Simulation summary

Ag9In4 (No. 215) was studied in r²SCAN, where its magnetic moment equals 0.00 μB/atom.

Within r²SCAN, the (11-20) face of Ru3B2 (No. 189) is found to have a γ_surf of 2.83 J/m².

Within r²SCAN, Sc4Zr6C8SCl3 (No. 164) is found to have a mean atomic volume of 15.5 A^3/atom.

Ba3In2O6 (No. 139) was studied in HSE, where its E_f equals -2.20 eV/atom.

Within r²SCAN, NbMn (No. 221) is found to have a mean atomic volume of 14.2 A^3/atom.

Within r²SCAN+rVV10, the (101) face of K2ZnO2 (No. 72) is found to have a γ_surf of 0.61 J/m².

CdPd7BrF15 (No. 146) was studied in r²SCAN0, where its E_f equals -1.67 eV/atom.

Be4TeSe3 (No. 156) was studied in HSE06 with spin-orbit coupling, where its calculated E_gap equals 2.03 eV.

FePtGa2 (P21) was studied in r²SCAN, where its calculated E_gap equals 0.00 eV.

Within RPBE, the (001) face of Fe12GeSi8Te3 (No. 99) is found to have a *COOH adsorption energy ΔE from RPBE of -0.22 eV, a *HCOO adsorption energy ΔE from RPBE of -0.61 eV and a RPBE adsorption energy difference (COOH minus HCOO) of 0.39 eV.

Within r²SCAN+D4, the (001) face of Nb2S (No. 129) is found to have a γ_surf of 0.27 J/m².

Within r²SCAN+U, Zn5Ni24FeO30 (C2/m) is found to have an E_f of -1.30 eV/atom.

Within r²SCAN+rVV10, the (110) face of CuHgBeAlTe4 (No. 82) is found to have a γ_surf of 0.47 J/m².

Within HSE, Ga4Sb3As (No. 31) is found to have a calculated E_gap of 0.85 eV. In experiments on GaAs0.25Sb0.75 (alloy, F-43m), the band gap is 0.68 eV (polycrystal, 300 K, optical).

TmCo4Sn6 (I-42m) was studied in r²SCAN (remark: 4f moments left out), where its maximum local magnetic moment equals 0.38 Bohr magnetons, its μ0M equals 0.07 T, its magnitude of the spin polarisation P at the Fermi energy equals 17 % and its min(E_non-FM) − EFM equals 7 meV per magnetic atom.

Within r²SCAN, an isolated O solute atom in Y6Hf5N9 (No. 166) is found to have a ΔH_sol(O on N site) of -6.61 eV and an E_sol(O_N) at the solubility limit of 0.00 eV.